Calculated properties

- barium squarate [I4/mcm]: DFT (r2SCAN) high-frequency dielectric constant ε_∞ 3.12, phonon contribution to the static permittivity 4.20, real part of the refractive index 1.77, optical birefringence 0.193, below-bandgap Fresnel reflectance 0.077, clamped-ion polarisability 12.5 Å³ per formula unit
- TlCuZrS3 [Cmcm], n-type carriers: r²SCAN + spin-orbit coupling (remark: The undoped crystal's own electrons and holes change the coefficient by 10 μV/K or more up to 10¹⁹ per cm³ at 900 K, and the second set's often at heavier doping and lower temperature too. Those values hang on the gap, and on giving electrons and holes the same relaxation time. r2SCAN usually makes a gap too narrow. HSE06 gives these bands a gap of 1.54 eV) maximum power factor divided by relaxation time at room temperature 18 ×10¹⁰ W/(m K² s), maximum power factor divided by relaxation time at 600 K 36 ×10¹⁰ W/(m K² s), maximum power factor divided by relaxation time at 900 K 51 ×10¹⁰ W/(m K² s)
- Hg3O2Cl2 [P2_1/c], valence-band holes: HSE06 + spin-orbit coupling maximum power factor divided by relaxation time at room temperature 16 ×10¹⁰ W/(m K² s), maximum power factor divided by relaxation time at 600 K 32 ×10¹⁰ W/(m K² s), maximum power factor divided by relaxation time at 900 K 37 ×10¹⁰ W/(m K² s)
- Ca2BiCrO6 [Cmc21]: r²SCAN+U Cr–O nearest-neighbor distance 1.69 Å, Bi–O nearest-neighbor distance 2.20 Å, Ca–O nearest-neighbor distance 2.28 Å